Within DFT-PBEsol, ordered Ga0.25In0.75P0.75Sb0.25 (space group No. 8) is found to have an elastic-constant Debye temperature TD of 265.3 K.